Simulation summary

[DFT-PBEsol] (001)-oriented Ta2Pd surface (Fmmm, no. 69), 12.8 Å thin film: density of states within about 0.2 eV of the Fermi level = 0.965 states/eV per atom
[DFT-PBEsol] MgSnN2 (Pna2_1, no. 33): hole mass (harmonic mean over directions) = 0.385 m_e
[DFT (LDA)] InNiSb (F-43m), (110) surface, 10.9 Å film: density of states within about 0.2 eV of the Fermi level = 0.402 states/eV per atom
[vdW-DF-C09] La2Au7Al3 (P2/m, no. 10): density of states within about 0.4 eV of the Fermi level = 0.461 states/eV per atom
[DFT-r2SCAN] delta-Ga2O3, neutral gallium vacancy (site 2 of 2), simulation box of 40 atoms: calculated widest gap near the Fermi level = 2.997 eV, calculated gap between filled and empty levels = 0.000 eV; vs experiment: undoped Ga2O3 (β, monoclinic): band gap 4.8 eV (approximate)
[TASK] CuTa2O6 (Immm, no. 71): largest spin moment on one atom = 0.652 μB
[DFT-r2SCAN] PdNb2S6 (C2/m, no. 12), chlorine-on-sulfur substitution (site 1 of 3), 1 in every 18 substituted (remark: doubtful: it includes the strain energy of another functional's geometry): substitution energy = -0.37 eV
[DFT-PBEsol] Cu4P4As3N5 (P1) (remark: doubtful: the gap is so narrow that the bands may be inverted): mean electron mass = 0.32 m_e